DFT results

ωB97M-V//r2SCAN+rVV10 predicts that gaseous GaF2Br (remark: only r2SCAN+rVV10 has a lab check's verdict) has a dimerisation energy (per dimer, negative if bound) of -1.72 eV.